- CaLaPdGa (F-43m): rSCAN N(E) within ~0.2 eV of E_F 0.718 states/eV per atom, average Fermi velocity 4.371 10⁵ m/s
- BaGeS2 (Pm): PET-MAD-S 1.6 (machine-learned potential) VRH shear modulus G 22.62 GPa, modulus of elasticity (Hill average) 57.63 GPa, Poisson's ratio (Voigt–Reuss–Hill average) 0.274, longitudinal acoustic velocity (polycrystalline average) 4.119 km/s, v_t (polycrystal) 2.299 km/s, Debye temperature from elastic constants 255.3 K
- PbHfO3 (R-3): r²SCAN (remark: doubtful: two programs disagree under PBEsol) c-axis phonon thermal conductivity κ_ph at T = 300 K 0.986 W/(m K)
- Sc2InGaO6 (P-3m1), -3% uniaxial strain along [0001]: MACE-MPA-0 (machine-learned potential) lowest optical phonon frequency at Γ (imaginary shown as negative) 29.09 1/cm
- AgTaO3 (C2/m), +0.8% biaxial strain in the (010) plane: rev-vdW-DF2 calculated smallest direct gap 1.812 eV
- ScGaN2 (C2/m), on the lattice of ScInN2: PBEsol calculated smallest direct gap 0.923 eV
- HfSiC2 (R3m): PBEsol volume 13 Å³/atom
- HfNi2Cu (I-4m2): r²SCAN ΔH_f -0.3 eV atom⁻¹